Computed values

We ran r²SCAN on ruthenium aluminide (RuAl) (space group Pm-3m) (tensile loading in the [110] direction, uniaxial stress state) (remark: run without spin, though a magnetic state lies lower at the highest stress; past the first instability in r2SCAN) and found that its d(Ru–Al) of the most stretched bond at tensile strain ε = 17.5% is 2.865 Å, its d(Ru–Al) of the most stretched bond at tensile strain ε = 20% is 2.910 Å, its d(Ru–Al) of the most stretched bond at tensile strain ε = 22.5% is 2.955 Å, its d(Ru–Al) of the most stretched bond at tensile strain ε = 25% is 3.000 Å, its d(Ru–Al) of the most stretched bond at tensile strain ε = 27.5% is 3.046 Å and its d(Ru–Al) of the most stretched bond at tensile strain ε = 30% is 3.091 Å.